Computed values

[ωB97M-V//ωB97X-D3(BJ)] gas-phase dissociation nPrSH → CH3CH2CHSH + H, parent molecule: 1-propanethiol (remark: not checked against measurements): energy required to break the bond at T = 0 K = 3.97 eV
[r²SCAN-D4//ωB97X-D3(BJ)] vapor-phase elimination of atomic Cl from InCl2(PH3) to give InCl(PH3) (remark: not checked against measurements): energy required to break the bond at T = 0 K = 2.32 eV
[CCSD(T)//ωB97X-D3(BJ)] vapor-phase elimination of atomic H from BeH2 to give BeH (remark: not checked against measurements): energy required to break the bond at T = 0 K = 3.99 eV
[CCSD(T)//ωB97X-D3(BJ)] vapor-phase FeH(CO)2 splitting into neutral FeH(CO) and CO fragments (remark: not checked against measurements; a ground state's spin is unsure): energy required to break the bond at T = 0 K = 0.64 eV
[CCSD(T)//ωB97X-D3(BJ)] fragmentation of CoBr into cobalt and bromine atoms in the vapor phase (remark: not checked against measurements): energy required to break the bond at T = 0 K = 3.50 eV
[r²SCAN-D4//ωB97X-D3(BJ)] vapor-phase Mo(C6H6)(CO)2 splitting into neutral Mo(CO)2 and C6H6 fragments (remark: not checked against measurements; a ground state's spin is unsure): energy required to break the bond at T = 0 K = 2.83 eV
[B2GP-PLYP-D3(BJ)//ωB97X-D3(BJ)] the gas-phase dissociation Me2C=CH2 → CH3CCH2 + CH3, parent molecule: isobutene (remark: not checked against measurements): energy required to break the bond at T = 0 K = 4.14 eV
[B2GP-PLYP-D3(BJ)//ωB97X-D3(BJ)] gas-phase dissociation ZnMe(NHMe) → Zn(NHMe) + CH3 (remark: not checked against measurements): energy required to break the bond at T = 0 K = 3.17 eV
[r²SCAN-D4//ωB97X-D3(BJ)] gas-phase dissociation SiMe(OH) → SiMe + OH (remark: not checked against measurements): energy required to break the bond at T = 0 K = 5.08 eV
[r²SCAN-D4//ωB97X-D3(BJ)] vapor-phase elimination of atomic F from SbF2 to give SbF (remark: not checked against measurements): energy required to break the bond at T = 0 K = 4.53 eV
[B2GP-PLYP-D3(BJ)//ωB97X-D3(BJ)] vapor-phase elimination of atomic O from SnOBr2 to give SnBr2 (remark: not checked against measurements): energy required to break the bond at T = 0 K = 2.38 eV
[ωB97M-V//ωB97X-D3(BJ)] the gas-phase dissociation BH3 → BH2 + H (remark: not checked against measurements): energy required to break the bond at T = 0 K = 4.52 eV